Calculated properties

We ran HSE06 hybrid DFT on Si incorporated on the Hf sublattice complexed with Y incorporated on the Hf sublattice in baddeleyite-type hafnium dioxide and found that its binding energy (positive if they attract) (Fermi level at mid-gap) is 0.45 eV and its binding energy (positive if they attract) (between neutral defects) is 0.96 eV.